Calculated properties

compound; system; theory; remark; Q_Bader of Cl (ground state) [e]; QTAIM charge of Cl in the presence of the core hole, including the hole's charge [e]; gain in QTAIM electron population of the adsorbate due to the core hole (exaggerates the charge transfer); peak-to-peak variation of the initial-state chlorine 2p3/2 shift among like atoms [eV]
InGaZnO4 (amorphous, 6.9 surface OH per nm²); "Cl atom (in Cl4Ta; bonded to Ta; accepting an H bond from O; one of 2 alike) of reacted TaCl5 (split into Cl4Ta (on In and O) and Cl (on Ga)), surface coverage 0.86 nm⁻²"; r2SCAN on r2SCAN+rVV10 geometries; "one small patch, and a learned potential made the glass; the surface is metastable, as it has a lower form; other products may be lower"; -0.60; 0.07; 0.23; 0.12